First-principles data

- tetragonal Hf$_4$ZrPd (P4/mmm): r2SCAN width of hyperbolic range 0.00 eV, mean interband ε2 from 800 to 2500 nm 46
- tetragonal MnPt$_6$Au (P4/mmm): r2SCAN mean Bader basin volume (Mn) 9.4 Å³, mean Bader basin volume (Pt) 16.3 Å³, mean Bader basin volume (Au) 15.6 Å³
- 2H-barium manganite (P6$_3$/mmc): r²SCAN+U mean Bader charge (Ba) 1.65 e, mean Bader charge (Mn) 1.90 e, mean Bader charge (O) -1.18 e
- oxammite ((NH$_4$)$_2$C$_2$O$_4$·H$_2$O): r²SCAN+rVV10 bulk modulus 31 GPa
- rhombohedral Sr$_2$CaPdPt$_6$B$_2$ (R$\bar{3}$m): r2SCAN colour CIELAB (L*) 78, colour CIELAB (a*) 5, colour CIELAB (b*) 9, colour CIELAB (C*) 10
- monoclinic C$_7$H$_5$I$_2$O$_2$Re (C2/m): r²SCAN+rVV10 field gradient Vzz (Re) 46.0 ×10²¹ V/m², field gradient's asymmetry (Re) 0.85, quadrupole coupling size (Re) 2158 MHz, highest NQR line (Re) 585 MHz, field gradient Vzz (O) -0.61 ×10²¹ V/m², field gradient's asymmetry (O) 0.70
- triclinic Na$_4$Cr$_3$UO$_{14}$ (P$\bar{1}$): r2SCAN distance to the next valence band 0.00 eV
- monoclinic In$_3$TeCl$_7$ (Cm): HSE06 calculated least direct gap 3.05 eV, calculated band gap with spin-orbit coupling 2.91 eV, calculated least direct gap with spin-orbit coupling 2.93 eV
- orthorhombic GaPd2Tb (No. 62): r2SCAN quadrupole coupling size (Ga) 20.6 MHz, highest NQR line (Ga) 10.3 MHz
- tetragonal HfRh$_2$Au (P4/mmm): r2SCAN magnetisation 0.078 T, spin polarisation at Fermi level -32 %
- monoclinic AgRhTe$_4$ (P2/m): r²SCAN+rVV10 electrons per atom (filled shells, Ag 4d) 9.7, band centre from the Fermi level (filled shells, Ag 4d) -5.12 eV, electrons per atom (filled shells, Rh 4d) 8.3, band centre from the Fermi level (filled shells, Rh 4d) -2.88 eV, electrons per atom (filled shells, Te 5s) 1.9, band centre from the Fermi level (filled shells, Te 5s) -11.61 eV
- tetragonal iron monoboride (I4$_1$/amd): r2SCAN mean Bader basin volume (Fe) 8.9 Å³, mean Bader basin volume (B) 7.4 Å³